Simulation summary

- slab model of the tetragonal HfO2 (110) surface (P42/nmc, free-standing, 4 cation layers), indexed on a 3.6 × 3.6 × 5.2 Å cell, bare, held to its symmetry: PBEsol on r2SCAN+rVV10 geometries (remark: not checked against measurements) bulk energy of the parent phase with respect to monoclinic P21/c bulk 134.8 meV per cation
- a free-standing (011) film of 3 cation layers cut from non-polar orthorhombic (Pbcn) ZrO2, indexed on a 5.0 × 5.6 × 5.2 Å cell, bare: PBEsol on r2SCAN+rVV10 geometries (remark: not checked against measurements) bulk energy of the parent phase with respect to monoclinic P21/c bulk 159.5 meV per cation
- freestanding Hf0.5Zr0.5O2 membrane with (111) faces and 8 cation layers, derived from the polar oIII polymorph (Pca2_1), polar axis c, Hf and Zr in alternate planes, with 4 H2O taken up on each face per 45 Å² cell: LDA on r2SCAN+rVV10 geometries (remark: not checked against measurements) bulk energy of the parent phase with respect to monoclinic P21/c bulk 43.3 meV per cation